First-principles data

| compound | symmetry | functional | remark | highest-frequency Γ mode without LO–TO splitting [cm^-1] |
|---|---|---|---|---|
| Zr6Ti4CuAg | I4/mmm, #139 | HSE06 hybrid DFT | without LO-TO splitting | 233 |